Simulation summary

Compound	Case	Functional	EA [eV]
Bi2Se3	2D slab	PBEsol+D3	5.02